DFT results

HSE06 (partly with r2SCAN force constants) + T-matrix and Boltzmann transport predicts that Co on In's site in ZnInGaO4 (R3m) (ordered model, neutral, 1e20 defects/cm³) (remark: the same calculation in r2SCAN missed its lab check; the real, disordered material conducts heat much less well) has a phonon thermal conductivity normal to the c-axis at 300 K of 26.1 W m⁻¹ K⁻¹ and a phonon thermal conductivity parallel to the c-axis at T = 300 K of 18.8 W m⁻¹ K⁻¹.
HSE06 (partly with r2SCAN force constants) + T-matrix and Boltzmann transport gives a Bi_C center in 3C-SiC (charge state +1, free-carrier scattering neglected, defect concentration 1 × 10²⁰ cm⁻³) (remark: the same calculation in r2SCAN missed its lab check on dopants that give free carriers) a lattice thermal conductivity at 300 K with defect scattering from the mass difference only of 164 W m⁻¹ K⁻¹.
r2SCAN + T-matrix and Boltzmann transport predicts that a Pb_Al center in wurtzite AlN (charge state +1, free-carrier scattering neglected, defect concentration 1 × 10²⁰ cm⁻³) (remark: this method missed its lab check on dopants that give free carriers; the defect's scattering is probably a little low) has a phonon thermal conductivity normal to the c-axis at 300 K of 114 W m⁻¹ K⁻¹ and a phonon thermal conductivity parallel to the c-axis at T = 300 K of 120 W m⁻¹ K⁻¹.
PBEsol (partly with r2SCAN force constants) + T-matrix and Boltzmann transport predicts that interstitial Al in C (Fd-3m) (charge -1, no free-carrier scattering) (remark: the same calculation in r2SCAN missed its lab check on dopants that give free carriers; rough, as it's largely extrapolated to long waves; from a small supercell, whose images affect the defect strongly) has a κ_lat(300 K) at a defect concentration of 1×10²¹ cm⁻³ of 180 W m⁻¹ K⁻¹.
r2SCAN + T-matrix and Boltzmann transport predicts that a C_P center in zincblende BP (charge state -1, free-carrier scattering neglected, defect concentration 1 × 10²⁰ cm⁻³) (remark: this method missed its lab check on dopants that give free carriers) has a lattice thermal conductivity at 300 K with a boundary scattering length of 20 nm of 30.3 W m⁻¹ K⁻¹, a lattice thermal conductivity at 300 K with a boundary scattering length of 100 nm of 83.2 W m⁻¹ K⁻¹ and a lattice thermal conductivity at 300 K with a boundary scattering length of 1000 nm of 202 W m⁻¹ K⁻¹.
PBEsol (partly with r2SCAN force constants) + T-matrix and Boltzmann transport predicts that an As_Al center in α-Al2O3 (No. 167) (defect charge q = 0, n_def = 1 × 10^20 cm^-3, orientation-averaged) (remark: the same calculation in r2SCAN missed its lab check) has a lattice thermal conductivity at 300 K with a boundary scattering length of 20 nm of 10.5 W m⁻¹ K⁻¹, a lattice thermal conductivity at 300 K with a boundary scattering length of 100 nm of 16.2 W m⁻¹ K⁻¹ and a lattice thermal conductivity at 300 K with a boundary scattering length of 1000 nm of 23.3 W m⁻¹ K⁻¹.
PBEsol (partly with r2SCAN force constants) + T-matrix and Boltzmann transport predicts that a substitutional vanadium impurity at the Ga site in zincblende GaP (charge q = 0, 2S = 2, n_def = 1×10²⁰ cm⁻³) (remark: the same calculation in r2SCAN missed its lab check; leaves out scattering by the defect's spin or reorientation; from a small supercell, whose images affect the defect strongly) has a lattice thermal conductivity at 300 K with defect scattering from the mass difference only of 87.3 W m⁻¹ K⁻¹ and a phonon thermal conductivity at 300 K with defect-induced force-constant changes but no mass difference of 60.1 W m⁻¹ K⁻¹.
r2SCAN + T-matrix and Boltzmann transport gives a Ge_Al center in cubic AlSb (No. 216) (charge state +1, free-carrier scattering neglected, defect concentration 1 × 10²⁰ cm⁻³) (remark: this method missed its lab check on dopants that give free carriers; the defect's scattering is probably a little low) a phonon thermal conductivity at 300 K with defect-induced force-constant changes but no mass difference of 50.6 W m⁻¹ K⁻¹.
r2SCAN + T-matrix and Boltzmann transport gives Ti on In's site in zinc-blende InP (F-43m) (charge +1, no free-carrier scattering) (remark: this method missed its lab check on dopants that give free carriers; the defect's scattering is probably a little low) a κph (T = 300 K, n_def = 1 × 10¹⁷ cm⁻³) of 64.1 W m⁻¹ K⁻¹, a 300 K lattice thermal conductivity at a defect density of 1E18 cm-3 of 62.9 W m⁻¹ K⁻¹, a phononic thermal conductivity at 300 K with 1 × 10¹⁹ defects per cubic centimetre of 53.7 W m⁻¹ K⁻¹, a lattice heat conductivity for 1 × 10²⁰ defects per cubic centimetre at 300 K of 28.1 W m⁻¹ K⁻¹ and a κ_lat(300 K) at a defect concentration of 1×10²¹ cm⁻³ of 11.3 W m⁻¹ K⁻¹.
PBEsol (partly with r2SCAN force constants) + T-matrix and Boltzmann transport predicts that a Bi_Si center in diamond cubic Si (No. 227) (defect charge +1, carrier-phonon scattering not included) (remark: the same calculation in r2SCAN missed its lab check on dopants that give free carriers; rough, as it's largely extrapolated to long waves; from a small supercell, whose images affect the defect strongly) has a κ_lat(300 K) at a defect concentration of 1×10²¹ cm⁻³ of 14.7 W m⁻¹ K⁻¹.
HSE06 (partly with r2SCAN force constants) + T-matrix and Boltzmann transport gives a C_Ge center in zincblende GeSi (modeled as ordered, uncharged defect) (remark: the same calculation in r2SCAN missed its lab check; the real, disordered material conducts heat much less well) a κph (T = 300 K, n_def = 1 × 10¹⁷ cm⁻³) of 133 W m⁻¹ K⁻¹, a 300 K lattice thermal conductivity at a defect density of 1E18 cm-3 of 131 W m⁻¹ K⁻¹, a phononic thermal conductivity at 300 K with 1 × 10¹⁹ defects per cubic centimetre of 120 W m⁻¹ K⁻¹, a lattice heat conductivity for 1 × 10²⁰ defects per cubic centimetre at 300 K of 76.6 W m⁻¹ K⁻¹ and a κ_lat(300 K) at a defect concentration of 1×10²¹ cm⁻³ of 30.1 W m⁻¹ K⁻¹.
HSE06 (partly with r2SCAN force constants) + T-matrix and Boltzmann transport gives a P_Si center in beta-Si3N4 (charge state -1, off-site P (interstitial–vacancy-like), free-carrier scattering neglected, defect concentration 1×10²⁰ cm⁻³) (remark: the same calculation in r2SCAN missed its lab check on dopants that give free carriers; the defect's scattering is probably a little low; this method makes the pure crystal's conductivity far too high) a phonon thermal conductivity normal to the c-axis at 300 K of 84.8 W m⁻¹ K⁻¹ and a phonon thermal conductivity parallel to the c-axis at T = 300 K of 168 W m⁻¹ K⁻¹.
r2SCAN + T-matrix and Boltzmann transport gives a Mo_Al center in B3 AlAs (q = +1, S = 2/2, without phonon–carrier scattering, n_def = 1×10²⁰ cm⁻³) (remark: this method missed its lab check on dopants that give free carriers; the defect's scattering is probably a little low; leaves out scattering by the defect's spin or reorientation) a lattice thermal conductivity at 300 K with a boundary scattering length of 20 nm of 7.28 W m⁻¹ K⁻¹, a lattice thermal conductivity at 300 K with a boundary scattering length of 100 nm of 15.5 W m⁻¹ K⁻¹ and a lattice thermal conductivity at 300 K with a boundary scattering length of 1000 nm of 27.6 W m⁻¹ K⁻¹.
r2SCAN + T-matrix and Boltzmann transport gives a H_N center in wurtzite GaN (No. 186) (neutral, off-site H, vacancy–interstitial-like, defect concentration 1×10²⁰ cm⁻³) (remark: this method missed its lab check) a phonon thermal conductivity normal to the c-axis at 300 K of 81.4 W m⁻¹ K⁻¹ and a phonon thermal conductivity parallel to the c-axis at T = 300 K of 80.7 W m⁻¹ K⁻¹.
r2SCAN + T-matrix and Boltzmann transport predicts that a F_O center in rutile GeO2 (charge state +1, free-carrier scattering neglected, defect concentration 1 × 10²⁰ cm⁻³) (remark: this method missed its lab check on dopants that give free carriers; the defect's scattering is probably a little low) has a phonon thermal conductivity normal to the c-axis at 300 K of 40.9 W m⁻¹ K⁻¹ and a phonon thermal conductivity parallel to the c-axis at T = 300 K of 64.5 W m⁻¹ K⁻¹.
HSE06 (partly with r2SCAN force constants) + T-matrix and Boltzmann transport predicts that Zn on In's site in bixbyite In2O3 (Ia-3) (C2-symmetric In site, charge -1, no free-carrier scattering, 1e20 defects/cm³) (remark: the same calculation in r2SCAN missed its lab check on dopants that give free carriers; the defect's scattering is probably a little low) has a lattice thermal conductivity at 300 K with a boundary scattering length of 20 nm of 3.68 W m⁻¹ K⁻¹, a lattice thermal conductivity at 300 K with a boundary scattering length of 100 nm of 6.03 W m⁻¹ K⁻¹ and a lattice thermal conductivity at 300 K with a boundary scattering length of 1000 nm of 9.96 W m⁻¹ K⁻¹.
HSE06 (partly with r2SCAN force constants) + T-matrix and Boltzmann transport predicts that a Li_Ge center in diamond-cubic Ge (charge state -3, Li relaxed off-center, resembling an interstitial–vacancy pair, free-carrier scattering neglected) (remark: the same calculation in r2SCAN missed its lab check on dopants that give free carriers; rough, as it's largely extrapolated to long waves; rough, as its electronic state depends on the k-points; rough, as an atom is too loosely held to be harmonic) has a κ_lat(300 K) at a defect concentration of 1×10²¹ cm⁻³ of 7.76 W m⁻¹ K⁻¹.
PBEsol (partly with r2SCAN force constants) + T-matrix and Boltzmann transport predicts that As on Ga's site in α-Ga2O3 (R-3c) (charge +2, no free-carrier scattering, 1e20 defects/cm³, averaged over directions) (remark: the same calculation in r2SCAN missed its lab check on dopants that give free carriers) has a lattice thermal conductivity at 300 K with defect scattering from the mass difference only of 15.2 W m⁻¹ K⁻¹.
r2SCAN + T-matrix and Boltzmann transport gives a Ru_Ga center in zincblende GaAs (charge state +1, free-carrier scattering neglected, defect concentration 1 × 10²⁰ cm⁻³) (remark: this method missed its lab check on dopants that give free carriers; the defect's scattering is probably a little low) a lattice thermal conductivity at 300 K with a boundary scattering length of 20 nm of 6.34 W m⁻¹ K⁻¹, a lattice thermal conductivity at 300 K with a boundary scattering length of 100 nm of 13.9 W m⁻¹ K⁻¹ and a lattice thermal conductivity at 300 K with a boundary scattering length of 1000 nm of 25.8 W m⁻¹ K⁻¹.
HSE06 (partly with r2SCAN force constants) + T-matrix and Boltzmann transport gives a Cl_As center in cubic InAs (No. 216) (defect charge +2, carrier-phonon scattering not included) (remark: the same calculation in r2SCAN missed its lab check on dopants that give free carriers; the defect's scattering is probably a little low) a κph (T = 300 K, n_def = 1 × 10¹⁷ cm⁻³) of 27.1 W m⁻¹ K⁻¹, a 300 K lattice thermal conductivity at a defect density of 1E18 cm-3 of 25.7 W m⁻¹ K⁻¹, a phononic thermal conductivity at 300 K with 1 × 10¹⁹ defects per cubic centimetre of 19.8 W m⁻¹ K⁻¹, a lattice heat conductivity for 1 × 10²⁰ defects per cubic centimetre at 300 K of 10.5 W m⁻¹ K⁻¹ and a κ_lat(300 K) at a defect concentration of 1×10²¹ cm⁻³ of 4.32 W m⁻¹ K⁻¹.
r2SCAN + T-matrix and Boltzmann transport gives a Si_Sb center in zincblende GaSb (charge state -1, free-carrier scattering neglected, defect concentration 1 × 10²⁰ cm⁻³) (remark: this method missed its lab check on dopants that give free carriers) a lattice thermal conductivity at 300 K with defect scattering from the mass difference only of 27.9 W m⁻¹ K⁻¹.
r2SCAN + T-matrix and Boltzmann transport gives Y on Sn's site in rutile SnO2 (P42/mnm) (charge -1, no free-carrier scattering, 1e20 defects/cm³, averaged over directions) (remark: this method missed its lab check on dopants that give free carriers; the defect's scattering is probably a little low) a phonon thermal conductivity at 300 K with defect-induced force-constant changes but no mass difference of 38.8 W m⁻¹ K⁻¹.
r2SCAN + T-matrix and Boltzmann transport predicts that As on Zn's site in wurtzite ZnO (P63mc) (charge +3, no free-carrier scattering, averaged over directions) (remark: this method missed its lab check on dopants that give free carriers; the defect's scattering is probably a little low) has a κph (T = 300 K, n_def = 1 × 10¹⁷ cm⁻³) of 48.0 W m⁻¹ K⁻¹, a 300 K lattice thermal conductivity at a defect density of 1E18 cm-3 of 47.4 W m⁻¹ K⁻¹, a phononic thermal conductivity at 300 K with 1 × 10¹⁹ defects per cubic centimetre of 42.4 W m⁻¹ K⁻¹, a lattice heat conductivity for 1 × 10²⁰ defects per cubic centimetre at 300 K of 26.1 W m⁻¹ K⁻¹ and a κ_lat(300 K) at a defect concentration of 1×10²¹ cm⁻³ of 10.4 W m⁻¹ K⁻¹.
HSE06 (partly with r2SCAN force constants) + T-matrix and Boltzmann transport gives interstitial Li in monoclinic HfO2 (P21/c) (charge +1, no free-carrier scattering, 1e20 defects/cm³, axes a < b < c) (remark: the same calculation in r2SCAN missed its lab check on dopants that give free carriers; the defect's scattering is probably a little low; the host's anharmonic force constants fit less well than usual; rough, as an atom is too loosely held to be harmonic) a lattice contribution to the thermal conductivity parallel to a at 300 K of 12.3 W m⁻¹ K⁻¹, a lattice thermal conductivity along the b axis at 300 K of 12.8 W m⁻¹ K⁻¹ and a κph (⊥ ab, T = 300 K) of 10.4 W m⁻¹ K⁻¹.